{"compound": "MnYGe", "space_group": "Pnma", "method": "HSE06", "density of states within about 0.4 eV of the Fermi level [states/eV per atom]": 0.499, "largest spin moment on one atom [μB]": 4.055}
{"compound": "α-Cr2Ti", "system": "sodium substitutional on titanium (Na_Ti), 1 in 8", "method": "PBEsol", "density of states within about 0.4 eV of the Fermi level [states/eV per atom]": 0.918}
{"compound": "V5Cr", "space_group": "P63/mmc", "method": "HSE12s", "computed band gap [eV]": 0.0}
{"compound": "Ru6Nb2TaTi3", "space_group": "P-3m1", "system": "neutral titanium antisite on the niobium site (Ti_Nb), 36-atom cell", "method": "HSE06", "density of states within about 0.4 eV of the Fermi level [states/eV per atom]": 0.647}
{"compound": "GaAuMg2Se4", "space_group": "I-42m", "method": "PET-OMat-S (machine-learned potential)", "shear modulus (Hill average) [GPa]": 17.87, "Young's modulus (Hill average) [GPa]": 47.89, "elastic constant C11 [GPa]": 66.68, "elastic constant C12 [GPa]": 45.64, "elastic constant C13 [GPa]": 40.45, "elastic constant C33 [GPa]": 63.90}
{"compound": "SnMg3Se4 (100) surface", "space_group": "I-42m", "system": "15.4 Å film", "method": "r2SCAN", "ionization energy [eV]": 5.5}
{"compound": "In4CuIr", "space_group": "Fmmm", "system": "neutral indium antisite on the iridium site (In_Ir), 24-atom cell, from the pure elements", "method": "AM05", "remark": "doubtful: it includes the strain energy of another functional's geometry", "defect formation energy [eV]": 1.1}
{"compound": "Al3InP2Sb2 (11-20) surface", "space_group": "R3m", "system": "10.5 Å film", "method": "PBEsol+D3", "computed smallest direct gap [eV]": 1.009}
{"compound": "ScRbS2", "system": "(11-20) film, about 10 Å thick, with Cs for the outermost Rb", "method": "PBEsol", "mean distance to the nearest neighbour [Å]": 2.682, "height between the outermost atoms [Å]": 9.042, "distance from a replaced site to the nearest atom of the rest of the film [Å]": 3.504}
{"compound": "In4ScN5 (100) surface", "space_group": "I4/m", "system": "7.3 Å film", "method": "HSE06", "remark": "doubtful: the cells may differ in a second way, such as a distortion that only some of them made, so their differences needn't come from the stated change", "computed band gap [eV]": 0.6}
{"compound": "CdPb5S3Se3", "space_group": "Pmm2", "system": "iodine substitutional on sulfur (I_S) (site 1 of 3), 1 in 6", "method": "r2SCAN", "computed widest gap near the Fermi level [eV]": 0.811, "computed gap between filled and empty levels [eV]": 0.000}
{"compound": "delta-Pd2Al3", "space_group": "P-3m1", "system": "W substituting for Al (6-fold site), 5.56% W", "method": "PBEsol", "density of states within about 0.4 eV of the Fermi level [states/eV per atom]": 0.379}